hybrid DFT (HSE06) run on bixbyite indium oxide, point defect Al_In, charge +1, spin 1/2, on the In site with 6 O at a mean 2.19 Å, about C2 symmetry, nucleus: In with 6 O at 2.17 to 2.25 Å, 4.84 Å from the atom with the most spin, mean of 2 alike (remark: the isotropic part lacks core polarization) finished: indium-115 isotropic HFC constant = -7.59 MHz, ¹¹⁵In anisotropic HF coupling A_aniso (A∥ = A_iso + 2A_aniso) = 0.27 MHz